First-principles data

GeSn3S7Se (space group P3m1), on the lattice of HfSn3S7Se by r2SCAN+rVV10 (remark: without LO-TO splitting) → maximum zone-center phonon frequency (no LO-TO splitting) 358 1/cm
HfMoGe (space group Pnma), -1% biaxial strain in the (010) plane by SevenNet-0 (machine-learned potential) → average volume per atom 17.4 Å³ per atom
HfSiO4 (space group P-421m, no. 113) by revTPSS → calculated E_gap 3.18 eV [expt.: HfSiO4 (amorphous): band gap = 6.0 eV]
Ca2AgO6I (space group R3), +3% uniaxial strain along [1-100] by DD-r2SCANH → calculated E_gap 3.98 eV